gaseous Y(NH2)(OiPr)2, name: amidodiisopropoxoyttrium | ωB97M-V//ωB97X-D3(BJ) | contribution of yttrium 5s atomic orbitals to the molecular orbital holding the excess electron in the relaxed anion: 44 % | contribution of yttrium 4d atomic orbitals to the molecular orbital holding the excess electron in the relaxed anion: 17 % | proportion of the added electron's orbital lying outside the occupied shells of the free atoms at the optimized anion geometry: 36 % | RMS orbital radius of the additional electron in the relaxed negative ion: 2.9 angstrom